First-principles data

Within PBE0-D3(BJ), the gas-phase reaction Y(MeCp)3 + HF → Y(MeCp)2F + MeCpH (remark: not checked against measurements) is found to have a molar enthalpy of reaction, Δ_rH_m, at 298 K of -44.9 kJ/mol and a reaction entropy at 298 K and 1 bar of 67 J/(mol K).
The reaction SiH3(NSi2H6) → SiH2(NSi2H6)* + H* on pristine TiN(100) (1.16 nm² supercell, gas pressure 10 Pa) was studied in transition-state theory on r2SCAN+rVV10 (remark: this method missed its lab check on sticking probabilities; with estimated vibrations), where its Arrhenius activation energy at 250 °C, relative to the adsorbed state equals 0.92 eV, its base-10 logarithm of the Arrhenius A factor for reaction from the adsorbed precursor state in s⁻¹ at 250 °C equals 13.7, its base-10 logarithm of the unimolecular rate constant from the adsorbed state in s⁻¹ at 250 °C equals 4.8, its log10 of the rate constant of the reverse reaction in s⁻¹ at 250 °C equals 9.1 and its log10 of the reactive uptake coefficient at 250 °C equals 0.0.
A Mg–N defect pair (Mg_{Hf}–N_{O}) in monoclinic HfO2 (charge +2, spin 1/2, on the O site with 3 Hf at a mean 2.08 Å, about C1 symmetry, nucleus: O with 1 N at 1.31 Å and 2 Hf at 2.15 to 2.44 Å, 1.31 Å from the atom with the most spin) was studied in DFT-HSE06, where its smallest-magnitude principal value of the ¹⁷O hyperfine tensor equals 14.1 MHz, its ¹⁷O HFC principal value Aii (second largest in magnitude) equals 15.7 MHz, its ¹⁷O A-tensor eigenvalue of largest magnitude equals -94.8 MHz and its core spin-polarisation contribution to A_iso(¹⁷O) equals 28.7 MHz.
Within rev-vdW-DF2, the reaction cyclo[C(CH)CCHCHCH]* → cyclo[CCCHCHCH]* + CH* on Al/Sc-terminated Al3Sc(111) is found to have a C–C distance at the transition state (breaking bond) of 2.22 Å, an abs(ν_imag) at the TS, rigid slab of 364 1/cm, a q_ads(TS), net Bader charge of -3.26 e and a ZPVE correction to the forward barrier height of -0.06 eV.
the reaction TiCpCl2* + AlH3Cl* → TiHCpCl2* + AlH2Cl* on Al-terminated γ-TiAl(110) was studied in rev-vdW-DF2 (remark: this method missed its lab check; a bond is so stretched that an adsorbate may be little more than its pieces; the barrier may be far too high, as the path may not begin at the reactant's lowest pose; further bonds break past the saddle), where its activation energy relative to the separately adsorbed reactants equals 0.36 eV.
wurtzite ZnO alloyed with Mg at 33.3% of the cation sites ((0001) film, -1% biaxial strain, one Zn32Mg16O48 SQS) was studied in DFT-r2SCAN (remark: not checked against measurements), where its static dielectric constant perpendicular to c at fixed strain equals 7.22 and its static relative permittivity εr along c at constant strain equals 8.06.
Within DD-r2SCAN, a B–P defect pair (B_{C}–P_{Si}) in 4H-CSi in #186 (ground-state structure at each charge state q) (remark: not checked against measurements) is found to have an algebraically smallest eigenvalue of Pij, the elastic dipole tensor, in the 0 charge state (positive if the crystal expands) of 3.4 eV, a second-largest principal component of the elastic dipole tensor for charge state 0 (positive if the defect expands the lattice) of 3.4 eV and a largest eigenvalue of the defect force-dipole tensor at charge 0 (positive when the defect expands the lattice) of 3.8 eV.
Adsorbed atomic F on pristine RuAl(110) (adsorption density 1.00 nm⁻²) was studied in r2SCAN on r2SCAN+rVV10 geometries, where its surface work function in the presence of the adsorbate equals 4.90 eV.
Within PBE0-D3(BJ)//ωB97X-D3(BJ), gaseous CClBrI2 (name: bromochlorodiiodomethane) (remark: not checked against measurements) is found to have an AIE (cation rearranges) of 8.97 eV, a vertical electron affinity of 1.29 eV, an adiabatic EA of 1.98 eV and a vertical detachment energy (VDE) of the anion of 2.78 eV.
Within HISS, O-vacancy defect in a-InGaZnO4 cooled at 3 K ps⁻¹ (168-atom cell, configuration 4, Fermi energy at the conduction band edge, ½O2 reference) (remark: a learned potential made the glass; not checked against measurements) is found to have a lowest defect formation energy over all sites, charge state +2 of 2.87 eV and a lowest defect formation energy over all sites, charge state 0 of 3.17 eV.
Within ωB97M-V/C-PCM//B3LYP-D4, the Ti–N bond-breaking step in wet etching of surface-oxidized titanium nitride by aqueous HF with H3O⁺ (Ti(OH)3-NH2 cluster) (3 additional explicit water molecules, 1 M preassociated etchant, incoming ligand binds to the metal first) (remark: this method missed its lab check; the metal has fewer neighbors than in many solids, so may react far more easily than its film; the metal may hold too few waters; ωB97M-V's barriers on metals are below measured ones) is found to have a ΔG‡(25 °C, largest rise from reactants or any earlier minimum) of 45.1 kJ/mol and a log10 of the per-bond transition state theory rate in s⁻¹ at 25 °C with 1 M preformed etchant complex of 4.9.
Within PBEsol (partly with r2SCAN force constants) + T-matrix and Boltzmann transport, C on B's site in BN in F-43m (charge -1, C relaxed off the site, no free-carrier scattering, 1e20 defects/cm³) (remark: the same calculation in r2SCAN missed its lab check on dopants that give free carriers; the defect's scattering is probably a little low) is found to have a phonon thermal conductivity at 300 K with mean free paths limited to 20 nm by boundary scattering of 58.6 W/(m K), a phonon thermal conductivity at 300 K with mean free paths limited to 100 nm by boundary scattering of 146 W/(m K) and a phonon thermal conductivity at 300 K with mean free paths limited to 1000 nm by boundary scattering of 279 W/(m K).
Within HSE06 on r2SCAN geometries, an O vacancy (charge +1; the missing O was bonded to 2 Ga and 1 Zn; nearest metals Ga at 1.6 Å, Zn at 2.6 Å, Ga at 2.7 Å, Ga at 3.1 Å and Zn at 3.2 Å) in amorphous Ga-Zn-O with Ga:Zn = 1:1 (remark: not checked against measurements; a learned potential made the glass; this form is never the stable one in HSE06) is found to have an overall ESR hyperfine broadening from In, Ga and H nuclei (standard deviation σ) of 173.3 mT, a residual In, Ga and H hyperfine-induced ESR width without the dominant nucleus (SD of the full spectrum about its centre) of 3.9 mT and a spin participation number divided by the number of atoms in the cell (N ≈ 160) of 0.021.
Within DFT-r2SCAN, Al interstitial migration in zinc blende AsGa in #216 (path: the lowest for long-range travel, charge +3) (remark: this method missed its lab check) is found to have a lowest eigenvalue of the saddle-point elastic dipole tensor relative to the orientation-averaged ground state (positive for lattice expansion) of -0.6 eV, a middle principal value of the elastic dipole difference between the transition state and the orientational average of the ground state, positive for expansion of 0.6 eV and a ΔP_max, largest principal elastic dipole of the transition state after subtracting the orientation-averaged ground-state dipole (positive for dilatation of the crystal) of 0.6 eV.
the AsO⁺ + F + 2e⁻ channel in electron ionization of gaseous AsOF was studied in r2SCAN-D4//ωB97X-D3(BJ) (remark: not checked against measurements), where its thermodynamic threshold (T = 0 K) equals 13.36 eV.
Within r2SCAN+rVV10, one gold atom on free-standing monolayer 1H-WSe2 with one tungsten vacancy (at the preferred binding site) is found to have an out-of-plane position relative to the sheet centre plane of 0.10 Å, a QB(Au) of 0.06 e, a site-projected moment of Au (Hirshfeld scheme) of 0.15 Bohr magnetons, a total spin magnetic moment of 3 Bohr magnetons, a shortest Au–Se distance d_min of 2.47 Å and a shortest Au–W distance d_min of 2.93 Å.
gaseous GeCl2(OH2) (name: aquadichlorogermanium) was studied in r2SCAN-D4//ωB97X-D3(BJ) (remark: not checked against measurements), where its ionization energy without geometry relaxation equals 9.71 eV, its adiabatic ionization energy (AIE) equals 8.98 eV, its electron affinity (adiabatic, anion in loosely held pieces) equals 1.40 eV and its E(neutral) − E(anion) at the optimised anion geometry (weakly bound fragments) equals 2.14 eV.
CH3CH2OH(ads) → CH2CH2OH(ads) + H(ads) on the Ni(111) surface was studied in RPBE//rev-vdW-DF2 (remark: not checked against measurements), where its reaction energy E_rxn, non-interacting separate adsorbates equals 0.47 eV.
Tl segregated at the Σ5 (310)[001] symmetric tilt grain boundary in fcc Au (A = 0.54 nm² per solute) was studied in DFT-r2SCAN (remark: only its sign was checked against measurements), where its solute-induced change in the work of separation per solute atom in the Rice-Wang model, lowest-energy site on either fracture surface (negative = embrittling) equals -0.67 eV and its ΔW_sep (solute at its lowest-energy fracture-surface site) equals -0.20 J m⁻².
gaseous TiCp2Me2 (name: bis(cyclopentadienyl)dimethyltitanium) was studied in ωB97M-V without VV10//ωB97X-D3(BJ) (remark: not checked against measurements), where its orientationally averaged static electronic polarizability equals 24.5 Å³.
Within r2SCAN-D4//ωB97X-D3(BJ), the gas-phase dissociation SnBrI → SnBr + I (remark: not checked against measurements) is found to have a bond dissociation energy at 0 K of 2.73 eV.
Within r2SCAN+rVV10, a free-standing (-101) slab of monoclinic (P21/c) ZrO2 with 8 cation layers (each surface carrying 3 added H2O per 35 Å²) (remark: not checked against measurements) is found to have an average metal–oxygen bond distance for surface O bonded to 3 cations of 2.10 Å, an average net atomic charge (Bader) of surface oxygen with 3 cation neighbors of -1.30 e, an average metal–OH bond length of surface μ_1-OH of 2.11 Å, an avg. OH Bader charge (at the surface, bound to 1 cation) of -0.69 e, an average metal–OH bond length of surface μ_2-OH of 2.15 Å and a mean Bader charge qB of surface OH species shared by 2 metal centres of -0.68 e.
InGaZnO4 (R3m) with Hf on 6.25% of the In sites (7.7×10²⁰ cm⁻³) (crystal with Ga and Zn in separate layers, periodic array of neutral dopants, at the undoped r2SCAN lattice, site symmetry 3m, no spin-orbit coupling) was studied in TASK on r2SCAN geometries (remark: not checked against measurements; another form is close in energy, and other methods may prefer it), where its energy shift of the top of the valence band on doping, with the cores of the host atoms lined up equals 0.003 eV, its spectral weight retained by the valence band edge equals 99 %, its Hf-projected weight of the valence-band edge equals 0.0 %, its ΔEC on doping (host-core aligned) equals -0.002 eV, its fraction of spectral weight preserved at the conduction band edge equals 99 % and its Hf contribution to the conduction band minimum equals 0.6 %.
The etch step (*O)2SiF2 + H2O(g) → (*O)SiF2(OH) + *OH (H2O breaking the Si-O back bond) on F-terminated α-quartz SiO2(0001) (9.7 F/nm²) (simulation box with 1.44 nm² in-plane area) was studied in HSE06-D3(BJ)//r2SCAN+rVV10 with a CCSD(T) cluster correction (remark: not checked against measurements), where its reactant adsorption energy (negative if bound) equals -0.28 eV and its reaction energy from separated reactants to product equals -0.05 eV.
Within PBE0-D3(BJ), the gas-phase reaction InCl3(py) → InCl3 + pyridine (py: pyridine) (remark: this method missed its lab check) is found to have a bond dissociation enthalpy, ΔH_298 of 133.3 kJ/mol and a reaction entropy at 298 K and 1 bar of 152 J/(mol K).
Within HSE06-D3(BJ)//r2SCAN+rVV10 with a CCSD(T) cluster correction, the etch step (*Si)SiCl3 + Cl2(g) → *SiCl + SiCl4(g) (Cl2 breaking the last Si-Si back bond) on Si(111), with one H on each top Si atom (1.15 nm² cell) (remark: r2SCAN+rVV10 missed its lab check on barriers; a lower path may exist) is found to have a ΔE‡ relative to the adsorbed state of 1.61 eV, a transition-state energy relative to the separated reactants of 1.33 eV, a transition-state energy relative to the adsorbed products of 4.73 eV and a highest overall barrier between any state and a later state, with the desorption step counted of 1.61 eV.
wurtzite ZnO alloyed with Ca at 8.33% of the cation sites ((0001) film, 0% biaxial strain, one Zn44Ca4O48 SQS) was studied in r2SCAN+rVV10, where its theoretical density equals 5.455 g/cm³, its effective polar phonon frequency (⊥ c) equals 402 1/cm and its effective polar phonon frequency along c equals 368 1/cm.
gaseous MoCl4(NH2)⁻ (triplet, anion of: amidotetrachloromolybdenum) was studied in r2SCAN-D4//ωB97X-D3(BJ) (remark: the singlet is spin-contaminated, so the true gap is probably about twice this), where its S–T gap E_singlet − E_triplet (without ZPVE) equals 0.39 eV.
Within DLPNO-CCSD(T)/CBS//B3LYP-D4 plus ωB97M-V/SMD solvation, the aqueous reaction H2O + H4O6Si2 (SMILES O[Si]1(O)O[Si](O)(O)O1) → Si(OH)3(OSi(OH)3) (undissociated solutes at 1 mol L⁻¹ in pure water, no explicit solvent molecules) (remark: checked against only a few measurements) is found to have a ΔG_rxn at 25 °C of -76.7 kJ/mol.
the gas-phase reaction InH2(iPr) → InH3 + propene was studied in transition-state theory on ωB97M(2)//PBE0-D3(BJ) (remark: not checked against measurements), where its base-10 logarithm of the high-pressure limiting rate constant (in s⁻¹) at 200 °C equals -3.6, its base-10 logarithm of the high-pressure limiting rate constant (in s⁻¹) at 300 °C equals -0.7 and its base-10 logarithm of the high-pressure limiting rate constant (in s⁻¹) at 400 °C equals 1.3.
ion-pair production in the gas phase (e + Si3Cl8 → Si(SiCl3)Cl2⁺ + SiCl3⁻ + e) (parent molecule: octachlorotrisilane) was studied in PBE0-D3(BJ)//ωB97X-D3(BJ) (remark: not checked against measurements), where its thermodynamic threshold (T = 0 K) equals 7.93 eV.
Within r2SCAN+rVV10, the reaction N-MoF5* + NH3 → N-MoF4(NH2)* + HF (co-reactant's ligand exchange; following N-H* + MoF6 → N-MoF5* + HF; the grafted Mo is bonded to one N of the surface; one surface proton has also moved) on β-phase Si3N4(0001) with surface group densities of 6.0 nm⁻² (NH2) and 6.0 nm⁻² (NH) (slab model with a 1.50 nm² lateral cell) (remark: the saddle may be that of another motion) is found to have a ZPE contribution to the surface reaction barrier Ea, referenced to the adsorbed reactant of 0.03 eV and a ZPE correction to the apparent activation barrier, measured from the separated reactants of 0.11 eV.